At the HSE06 hybrid DFT level, the Bi_Sb defect (5-fold site) in La2 Rh4 Sb3 Zr1 (space group P-4m2) (substitution level 1/9) shows a mean density of states in a window of roughly ±0.4 eV centred on E_F of 0.497 states/eV per atom.
According to DFT (PBEsol), a neutral Co vacancy in ScCo2 (space group Fd-3m) (24-atom cell) has a mean density of states in a window of roughly ±0.4 eV centred on E_F of 1.175 states/eV per atom, a spin polarization near E_F of -31.74 %, a total magnetic moment per cell of 10.5 μB and a maximum atom-resolved spin moment of 0.930 μB.
According to DFT (PBEsol), Ca1 Hf1 Mg14 (space group P4/mmm) has a mean density of states in a window of roughly ±0.4 eV centred on E_F of 0.575 states/eV per atom.
At the MACE-MPA-0 (machine-learned potential) level, a neutral P vacancy (site 4 of 8) in Ta3Nb5P8 (space group Cm) (32-atom cell, from the pure elements) shows an E_f of 3.32 eV.
At the rev-vdW-DF2 level, In2 Mg9 Sn1 (space group P4/mmm) shows a mean density of states in a window of roughly ±0.4 eV centred on E_F of 0.390 states/eV per atom.
According to HISS, a (110) slab of Fe1 Mg1 Pt1 Rh1 (space group F-43m) (6.4 Å slab) (remark: doubtful: it includes the strain energy of another functional's geometry) has a surface energy γ of 1.74 J/m².
According to sX-LDA, the (110) surface of In2AsBi (space group I-42d) (6.9 Å film) has a theoretical bandgap energy of 0.34 eV.
According to r²SCAN+rVV10+SOC, F8 Ge2 Sn1 (space group C2/m) has an effective mass of electrons of 1.24 mₑ.
At the r2SCAN meta-GGA level, Cu1 Pd2 Pt3 (space group P-3m1) shows an atomic volume of 14.6 Å^3/atom.
At the HISS level, the (11-20) surface of Ba2RhNi (space group R3m) (8.5 Å film) shows a vacuum work function of 2.43 eV.
According to PET-MAD-S 1.6 (machine-learned potential), Cu4 Ge2 Hf3 (space group P-62m) has an atomic volume of 15.3 Å^3/atom.
According to r²SCAN+rVV10, the (11-20) surface of CrN2 (space group P-6m2) (9.4 Å film) (remark: doubtful) has a vacuum work function of 3.36 eV.
According to PET-MAD-S 1.6 (machine-learned potential), LaAuS2 (space group Pmma) has a formation energy from the elements of -1.55 eV per atom.
At the r2SCAN meta-GGA level, a 2D sheet of Mo1 Nb1 S3 Se1 shows a unit cell dimension a of 3.315 Å, a b lattice parameter of 5.741 Å and an out-of-plane distance between the outermost atoms of 3.240 Å.
According to r2SCAN meta-GGA, Sc substituting for Nb in Nb3Au (space group Pm-3n) (1 in 24) has a mean density of states in a window of roughly ±0.4 eV centred on E_F of 1.079 states/eV per atom.
At the r2SCAN meta-GGA level, the Zr_Hf defect in Al1 C3 Hf2 Ta2 (space group P6_3/mmc) (25% Zr doping) shows a mean density of states in a window of roughly ±0.4 eV centred on E_F of 0.241 states/eV per atom.
At the DFT (PBEsol) level, Si substituting for Sn (next to 1 Bi and 5 Sb) in Sn5BiSb4 (space group Fmmm) (1 in 15) shows a mean density of states in a window of roughly ±0.4 eV centred on E_F of 0.502 states/eV per atom.
According to PET-OMat-S (machine-learned potential), Ca1 Pd4 Sn2 (space group I4/mcm) (remark: without LO-TO splitting) has a maximum zone-center phonon frequency (no LO-TO splitting) of 212 cm⁻¹.
According to HSE06 hybrid DFT, the Pt_Pd defect (5-fold site) in Mg1 Pd4 Sn2 (space group R-3m) (substitution level 1/16) has a mean density of states in a window of roughly ±0.4 eV centred on E_F of 0.375 states/eV per atom.
According to r2SCAN meta-GGA, the Cd_Au defect (5-fold site) in Au3 In4 La1 (space group P4/mmm) (substitution level 1/12) has a unit cell dimension a of 4.568 Å, a unit-cell edge length c of 9.205 Å, a mean dopant-site bond length (CN = 5) of 2.827 Å and a relative variation of the volume per atom of 0.735 %.
At the r2SCAN meta-GGA level, the neutral Va_C defect in C2 Mo3 N2 Nb1 (space group P-6m2) (periodic cell with 32 atoms) shows a mean density of states in a window of roughly ±0.4 eV centred on E_F of 0.315 states/eV per atom.
According to HSE06 hybrid DFT, Cd4 O1 S1 Se2 (space group Pc) has an atomic volume of 24.5 Å^3/atom.
At the DFT (PBEsol) level, the S_O defect in Ba1 Ca2 O1 Sb2 Sr1 (space group I4mm) (substitution level 1/5) shows a theoretical max. energy gap near E_F of 0.557 eV and a theoretical energy of the lowest unoccupied state relative to the highest occupied state of 0.557 eV.
According to vdW-DF-cx, Br2 O2 Os1 (space group Fmmm) (remark: doubtful: the average over energy may be far from the value at the Fermi level itself, and can even change the other way) has a mean density of states in a window of roughly ±0.4 eV centred on E_F of 0.686 states/eV per atom.
At the SCAN+rVV10 level, the Mo_Cr defect (8-fold site) in C1 Cr5 Ge3 (space group P6_3/mcm) (substitution level 1/20) (remark: doubtful: it includes the strain energy of another functional's geometry) shows a ΔE_sub of 0.04 eV.
At the r2SCAN meta-GGA level, a (110) slab of Ag2 Al8 Cu3 (space group Cmmm) (6.8 Å slab) shows a surface energy γ of 1.15 J/m².
At the DFT (PBEsol) level, Fe substituting for Ir in BaIr2In9 (space group P6/mmm) (1 in 4) shows a ΔE_sub of 0.87 eV.
At the DFT (PBEsol) level, a (010) slab of Ag2 As1 Au2 F1 (space group Fdd2) (7.1 Å slab) shows a surface energy γ of 0.16 J/m².
At the r2SCAN meta-GGA level, S substituting for O (6-fold site) in Sr6NbO8 (space group I4/mmm) (1 in 16) shows a unit cell dimension a of 7.272 Å, a unit-cell edge length c of 10.28 Å, a mean dopant-site bond length (CN = 6) of 2.717 Å and a relative variation of the volume per atom of 5.216 %.
According to r2SCAN meta-GGA, a (100) slab of Pd5 Sn1 (space group Cmmm) (8.0 Å slab) has a mean density of states in a window of roughly ±0.2 eV centred on E_F of 0.732 states/eV per atom.
According to HSE06 hybrid DFT, a (001) slab of rock-salt thorium mononitride (10.2 Å slab) has a vacuum work function of 2.53 eV. Experimentally, ThN (Fm-3m) has a work function of 3.1 eV.
According to r2SCAN meta-GGA, the neutral Va_W defect (site 1 of 2) in C3 Nb1 Ta3 W2 (space group P3m1) (periodic cell with 36 atoms) has an average displacement of first-nearest-neighbor atoms away from the defect site of -0.031 Å and a maximum atomic displacement in the host lattice of 0.084 Å.